Simulation summary

tetragonal BaO₂ (space group #139), F_O center, 10% F; PBE (remark: doubtful: the moment doesn't fit the electron count, so bands are partly filled on this k-mesh); net spin moment of the cell: 0.840 μB; largest spin moment on one atom: 0.481 μB
alpha-Si₃N₄, S_N center (site 4 of 4), 1 in 16; LDA (remark: doubtful: the moment doesn't fit the electron count, so bands are partly filled on this k-mesh); net spin moment of the cell: 0.604 μB; largest spin moment on one atom: 0.101 μB
Ba₂NbRuO₆ (space group #225), Y_Ba center, 1 in 8; PBE; net spin moment of the cell: 2.985 μB; largest spin moment on one atom: 0.502 μB
Tl₃VSe₄ (space group #217), P_Se center, 1 in 16; PBEsol; net spin moment of the cell: 1.001 μB; largest spin moment on one atom: 0.154 μB
ordered Sc₀.₂₅Ga₀.₅Al₀.₂₅N (space group #111), Pb_Ga center, 1 in 8; PBE; net spin moment of the cell: 0.926 μB; largest spin moment on one atom: 0.120 μB
ordered W₀.₅Mo₀.₅Se₁.₅Te₀.₅ (space group #156), neutral V_W center, 24-atom cell; r²SCAN+D3(BJ) (remark: doubtful: the moment doesn't fit the electron count, so bands are partly filled on this k-mesh); net spin moment of the cell: 1.877 μB; largest spin moment on one atom: 0.271 μB
BaHfO₂S (space group #99), neutral Hfᵢ center, 30-atom cell; PBEsol (remark: doubtful); net spin moment of the cell: 0.248 μB; largest spin moment on one atom: 0.084 μB
Cd₂HgTe₃ (space group #119), Bi_Te center (next to 4 Cd), 1 in 15; revPBE (remark: doubtful); net spin moment of the cell: 0.230 μB; largest spin moment on one atom: 0.032 μB
ordered Mg₀.₄Zn₀.₆O (space group #8), Fe_Zn center (site 3 of 3), 1 in 9; PBEsol (remark: doubtful: the moment doesn't fit the electron count, so bands are partly filled on this k-mesh); net spin moment of the cell: 4.23 μB; largest spin moment on one atom: 3.563 μB
wolframite InNbO₄, neutral V_In center, 24-atom cell; PBEsol; net spin moment of the cell: 3 μB; largest spin moment on one atom: 0.794 μB
6H-ZnS (space group P63mc), neutral Zn vacancy (site 3 of 3), 36-atom cell; optB88-vdW; net spin moment of the cell: 0.019 μB; largest spin moment on one atom: 0.003 μB
ordered GaSe₀.₅S₀.₅ (space group #187), Br_Se center, 1 in 8; PBE+D3(BJ) (remark: doubtful: the moment doesn't fit the electron count, so bands are partly filled on this k-mesh); net spin moment of the cell: 0.555 μB; largest spin moment on one atom: 0.034 μB
ScAl₅N₆ (space group #8), Si_N center (site 5 of 6), 1 in 18; RPBE; net spin moment of the cell: 1 μB; largest spin moment on one atom: 0.371 μB
MgY₂Se₄ (space group #227), Hf_Y center, 25% Hf; PBE (remark: doubtful); net spin moment of the cell: 0.375 μB; largest spin moment on one atom: 0.150 μB
ordered Mg₀.₈Zn₀.₂O (space group #71), N_O center (site 1 of 3), 1 in 25; r²SCAN; net spin moment of the cell: 1 μB; largest spin moment on one atom: 0.463 μB
α-LiSiNO, neutral V_N center, 32-atom cell; LDA; net spin moment of the cell: 1 μB; largest spin moment on one atom: 0.283 μB